| Formula | Space group | Theory | Remark | Formation enthalpy [eV atom⁻¹] |
|---|---|---|---|---|
| iridium bismuth telluride (IrBiTe) | Pca21 | BEEF-vdW | - | -0.17 |
| AgZn4Al2 | C2/m | HSE06 | doubtful: it includes the strain energy of another functional's geometry | 0.13 |
| Y-Pd-Zn compound YPdZn | Cmcm | r2SCAN+SOC | - | -0.76 |
| copper bismuth selenide (Cu3BiSe4) | I-42m | HSE06 | - | -0.23 |
| BiSbS2Br2 | P-1 | rVV10 | - | -0.70 |
| MgScInGa | Pmmm | HSE06 | - | -0.44 |
| K2CdTiO4 | I-4 | r2SCAN | - | -2.26 |
| Y-Cd-Cu compound Y2CdCu3 | P4mm | r2SCAN | - | -0.17 |
| zirconium platinum sulfide (ZrPt2S6) | C2/m | r2SCAN | doubtful: it includes the strain energy of another functional's geometry | -0.87 |
| magnesium tin telluride (Mg2SnTe3) | P-3m1 | r2SCAN | - | -0.72 |
| As3PTe6 | Pm | vdW-DF3-opt2 | doubtful: it includes the strain energy of another functional's geometry | 0.04 |
| cesium thallium indium oxide (Cs3Tl2InO6) | C2/m | LDA | doubtful: it includes the strain energy of another functional's geometry | -1.45 |
| Sc2AgZn | P4/mmm | HSE06 | doubtful: it includes the strain energy of another functional's geometry | -0.34 |
| Ga4BSb5 | Imm2 | r2SCAN | - | -0.06 |
| Sr2Ni2Ru2Si3Ge | C2 | rSCAN | doubtful: it includes the strain energy of another functional's geometry | -0.61 |
| HgGaAlTe2Se2 | C2 | PET-OMAD-S+D3(BJ) (machine-learned potential) | - | -0.37 |
| V-Ni compound VNi5 | P-62m | RPA@r2SCAN | - | -0.11 |
| Rb-K-Au-Bi compound Rb2KAu3Bi2 | R-3m | LDA | doubtful: it includes the strain energy of another functional's geometry | -0.31 |
| Ti4MoS5Se5 | P3m1 | rVV10 | - | -1.11 |
| barium magnesium chromium oxide (Ba2MgCrO6) | Fm-3m | HSE06 | - | -2.23 |
| GeZr2TiO8 | Cmm2 | vdW-DF-cx | doubtful: it includes the strain energy of another functional's geometry | -3.00 |
| Sn2Ge2Se2STe | Pm | LDA | doubtful: it includes the strain energy of another functional's geometry | -0.25 |
| RhNiSi2 | P4mm | RPA@r2SCAN | - | -0.50 |
| Zn-Cu-Al compound Zn2CuAl | Cmmm | HSE06 | doubtful: it includes the strain energy of another functional's geometry | 0.00 |